First-principles data

Within r2SCAN+rVV10, a (10-10)-oriented hexagonal Cu2V surface (P6/mmm) (7.2 Å thin film) is found to have a work function of 5.12 eV.

Within GGA-PBEsol, a (100)-oriented orthorhombic Ag3Au2 surface (Fdd2) (9.7 Å thin film) is found to have a work function of 4.86 eV.

Within BEEF-vdW, the (10-10) surface of Mg6RhAg2 (P-3m1) (8.0 Å film) is found to have a work function of 3.87 eV.

a (100)-oriented monoclinic Hf5C4N surface (C2/m) (9.4 Å thin film) was studied in r2SCAN+D3(BJ), where its work function equals 4.11 eV.

Within r²SCAN, a (10-10)-oriented hexagonal In3Pd2Sc3 surface (P-62m) (19.2 Å thin film) is found to have a work function of 3.61 eV.

a (110)-oriented tetragonal CoIrGe2 surface (P4/mmm) (4.1 Å thin film) was studied in vdW-DF2, where its work function equals 5.13 eV.

The (111) surface of L12 AgCu3 (Pm-3m) (8.6 Å film) was studied in GGA-PBEsol, where its work function equals 4.85 eV.

Within BEEF-vdW, a (010)-oriented orthorhombic Ga2RhMg3 surface (Immm) (8.8 Å thin film) is found to have a work function of 4.28 eV.

Within GGA-PBEsol, a (11-20)-oriented rhombohedral ZnRh2Sr surface (R-3m) (10.9 Å thin film) is found to have a work function of 3.86 eV.

Within HSE12s, a (001)-oriented orthorhombic InNbTi2 surface (Cmcm) (7.1 Å thin film) is found to have a work function of 4.29 eV.

Within r²SCAN, a (111)-oriented L1₂-ordered AgPd3 surface (9.0 Å thin film) is found to have a work function of 5.03 eV.

A neutral vacant S site (VS) (next to 1 Nb and 2 Sn) in a sheet of Sn2NbS6 (cell size N_atoms = 27) was studied in optB88-vdW (remark: doubtful), where its work function equals 5.90 eV.

The (11-20) surface of NiAs-type CoSb (P63/mmc) (9.6 Å film) was studied in GGA-PBEsol, where its work function equals 4.76 eV.

The (001) surface of Y2PdGe (P21/m) (14.5 Å film) was studied in HSE06, where its work function equals 2.43 eV.

a (001)-oriented tetragonal Co3Fe4 surface (I4/mmm) (9.8 Å thin film) was studied in r²SCAN, where its work function equals 3.81 eV.

The (11-20) surface of Hf2CSi (P63/mmc) (6.5 Å film) was studied in HISS, where its work function equals 3.30 eV.

The (10-10) surface of MgPtSn (P-62m) (10.7 Å film) was studied in GGA-PBEsol, where its work function equals 4.47 eV.

a (100)-oriented tetragonal Ta2TiSi2 surface (P4/mbm) (6.6 Å thin film) was studied in GGA-PBEsol, where its work function equals 4.37 eV.

Within GGA-PBEsol, a (11-20)-oriented trigonal Al5Ni surface (P-3m1) (8.4 Å thin film) is found to have a work function of 4.04 eV.

Within r²SCAN, a (100)-oriented monoclinic NiRh3B2 surface (C2/m) (10.9 Å thin film) is found to have a work function of 4.79 eV.

A (0001) surface slab of Zn3Au3Ca (~10 Å thick, indexed on the ordered crystal's axes, outermost Ca replaced by Ba) was studied in r²SCAN, where its work function equals 2.33 eV.

a (001)-oriented orthorhombic MoTiSi surface (Pnma) (8.0 Å thin film) was studied in HISS, where its work function equals 4.50 eV.

a (001)-oriented orthorhombic Ga2Pd3Mg3 surface (Cmcm) (13.1 Å thin film) was studied in GGA-PBEsol, where its work function equals 4.41 eV.

Within r²SCAN, a (010)-oriented monoclinic Ba6NO3F2 surface (C2/m) (5.9 Å thin film) is found to have a work function of 2.19 eV.